DFT results

Compound & System & Theory & Remark & Result \\
\hline
gaseous MeCp & name: methylcyclopentadienyl radical & PBE0-D3(BJ)//ωB97X-D3(BJ) & a ground state's spin is unsure & adiabatic ionisation energy 7.90 eV \\
gaseous B(OtBu) & name: (tert-butoxo)boron & ωB97M-V//ωB97X-D3(BJ) & not checked against measurements & adiabatic ionization potential (cation consists of loosely bound fragments) 8.25 eV \\
gaseous BEtCl & name: chloro(ethyl)boron & CCSD(T)//ωB97X-D3(BJ) & - & adiabatic ionisation energy 6.60 eV \\
gaseous SiHBr2 & name: dibromosilyl radical & B2GP-PLYP-D3(BJ)//ωB97X-D3(BJ) & - & adiabatic ionisation energy 7.59 eV \\
gaseous GaF2Br & name: bromodifluorogallium & ωB97M-V//ωB97X-D3(BJ) & not checked against measurements & adiabatic ionisation energy 11.31 eV; EA (vertical) 0.61 eV; adiabatic electron affinity 1.90 eV; first VDE of the corresponding monoanion 3.21 eV \\
gaseous Zn(NiPr2) & name: (diisopropylamido)zinc & r2SCAN-D4//ωB97X-D3(BJ) & not checked against measurements; a ground state's spin is unsure; the ion is at best metastable & adiabatic ionisation energy 6.81 eV \\
gaseous Mo(iPrCp) & name: (isopropylcyclopentadienyl)molybdenum & r2SCAN-D4//ωB97X-D3(BJ) & not checked against measurements & ionization energy (adiabatic, cation rearranged) 5.62 eV; EA (vertical) 0.89 eV; adiabatic electron affinity 1.07 eV; first VDE of the corresponding monoanion 1.21 eV \\
gaseous PtO2 & name: platinum dioxide & PBE0-D3(BJ)//ωB97X-D3(BJ) & the double hybrid and the other functionals disagree & adiabatic ionisation energy 11.32 eV \\
gaseous MoO2 & name: molybdenum dioxide & ωB97M-V//ωB97X-D3(BJ) & - & adiabatic ionisation energy 8.63 eV \\
gaseous Ir(CO)(PF3) & name: carbonyl(trifluorophosphine)iridium & B2GP-PLYP-D3(BJ)//ωB97X-D3(BJ) & not checked against measurements; includes a large, rough spin-orbit shift & adiabatic ionisation energy 8.12 eV; EA (vertical) 1.58 eV \\
gaseous AlEtCl & name: chloro(ethyl)aluminium & CCSD(T)//ωB97X-D3(BJ) & - & adiabatic ionisation energy 6.86 eV \\
gaseous ZrF2Cl2 & name: dichlorodifluorozirconium & CCSD(T)//ωB97X-D3(BJ) & not checked against measurements & adiabatic ionisation energy 11.52 eV; EA (vertical) 0.21 eV; adiabatic electron affinity 1.14 eV; first VDE of the corresponding monoanion 2.12 eV \\
gaseous Mo(CO)(CNMe) & name: carbonyl(methyl isocyanide)molybdenum & B2GP-PLYP-D3(BJ)//ωB97X-D3(BJ) & not checked against measurements; a ground state's spin is unsure & adiabatic ionisation energy 5.85 eV; EA (vertical) 0.75 eV \\
gaseous TaF4(NHMe2) & name: (dimethylamine)tetrafluorotantalum & ωB97M-V//ωB97X-D3(BJ) & not checked against measurements & adiabatic ionisation energy 6.26 eV \\
gaseous LaCl & name: lanthanum monochloride & B2GP-PLYP-D3(BJ)//ωB97X-D3(BJ) & not checked against measurements; a ground state's spin is unsure & adiabatic ionisation energy 5.70 eV \\
gaseous TiBr3 & name: titanium tribromide & ωB97M-V//ωB97X-D3(BJ) & not checked against measurements; unsure, as CCSD(T) disagrees & adiabatic ionisation energy 8.94 eV \\
gaseous IrF3 & name: iridium trifluoride & ωB97M-V//ωB97X-D3(BJ) & not checked against measurements; a ground state's spin is unsure & adiabatic ionisation energy 10.84 eV; adiabatic electron affinity 2.95 eV; first VDE of the corresponding monoanion 3.42 eV \\
gaseous IrO2F & name: fluorodioxoiridium & ωB97M-V//ωB97X-D3(BJ) & not checked against measurements & adiabatic ionisation energy 10.90 eV; adiabatic electron affinity 2.77 eV \\
gaseous Mo(C2H4)(CO)2 & name: dicarbonyl(ethylene)molybdenum & ωB97M-V//ωB97X-D3(BJ) & not checked against measurements; a ground state's spin is unsure & adiabatic ionisation energy 6.99 eV \\
gaseous GaBr2(py) & name: dibromo(pyridine)gallium & ωB97M-V//ωB97X-D3(BJ) & not checked against measurements & adiabatic ionisation energy 5.95 eV \\
gaseous AsMe2 & name: dimethylarsenic & PBE0-D3(BJ)//ωB97X-D3(BJ) & - & adiabatic ionisation energy 7.86 eV \\
gaseous NiO & name: nickel monoxide & PBE0-D3(BJ)//ωB97X-D3(BJ) & the double hybrid and the other functionals disagree & adiabatic ionisation energy 9.08 eV \\
gaseous CF3CH2OCF2CHF2 & name: 1,1,2,2-tetrafluoroethyl 2,2,2-trifluoroethyl ether & r2SCAN-D4//ωB97X-D3(BJ) & - & adiabatic ionisation energy 10.64 eV \\
gaseous IO & name: iodine monoxide & ωB97M-V//ωB97X-D3(BJ) & - & adiabatic ionisation energy 9.79 eV \\
gaseous MoOCl2(OMe2) & name: dichloro(dimethyl ether)oxomolybdenum & ωB97M-V//ωB97X-D3(BJ) & not checked against measurements & adiabatic ionisation energy 7.55 eV \\
gaseous TiCl3(NSi2H6) & name: trichloro(disilylamido)titanium & ωB97M-V//ωB97X-D3(BJ) & not checked against measurements; the ion is at best metastable & adiabatic ionisation energy 9.59 eV \\
gaseous SiF3 & name: silicon trifluoride & ωB97M-V//ωB97X-D3(BJ) & - & adiabatic ionisation energy 9.00 eV; adiabatic electron affinity 2.54 eV \\
gaseous As4 & name: tetraarsenic & r2SCAN-D4//ωB97X-D3(BJ) & - & adiabatic ionisation energy 8.37 eV \\
gaseous SiMe2(Me-amd) & name: (N,N'-dimethylacetamidinato)dimethylsilicon & ωB97M-V//ωB97X-D3(BJ) & not checked against measurements & adiabatic ionisation energy 3.98 eV \\
gaseous CrMe2 & name: dimethylchromium & ωB97M-V//ωB97X-D3(BJ) & not checked against measurements & ionization energy (adiabatic, cation rearranged) 6.27 eV; adiabatic electron affinity 0.91 eV; first VDE of the corresponding monoanion 1.37 eV \\
gaseous HfO2 & name: hafnium dioxide & B2GP-PLYP-D3(BJ)//ωB97X-D3(BJ) & this method's mean absolute error is over its lab check's limit & adiabatic ionisation energy 9.16 eV \\
gaseous AsHF2 & name: difluoroarsine & B2GP-PLYP-D3(BJ)//ωB97X-D3(BJ) & not checked against measurements & adiabatic ionisation energy 10.86 eV; adiabatic electron affinity 0.79 eV; first VDE of the corresponding monoanion 2.92 eV \\